First-principles data

HSE gives a nearest-neighbor v_N–v_B pair in c-boron nitride (charge +1, spin 1/2, about Cs symmetry, nucleus: B with 4 N at 1.52 to 1.58 Å, 1.52 Å from the atom with the most spin, mean of 2 alike) a quadrupole coupling eQVzz/h of ¹¹B of -0.61 MHz, a field-gradient asymmetry η of 0.79, a net spin on the atom (in its Voronoi cell) of -0.004 electrons, a net s spin on the atom (in its PAW sphere) of -0.004 electrons and a net p spin on the atom (in its PAW sphere) of -0.011 electrons.